Simulation summary

Q: What does DFT-r2SCAN give for Ba₂PdH (No. 123) (remark: the magnetic order is undecided)?
A: The net moment is 0.00 μB/atom.

Q: What does DFT-r2SCAN give for Mg₉Rh₆Pt₄Al₂ (No. 139)?
A: The density is 8.86 g/cm³, the energy above competing phases is 23 meV/atom, the cohesive energy is 4.50 eV/atom and the states at Fermi level is 0.22 per eV per atom.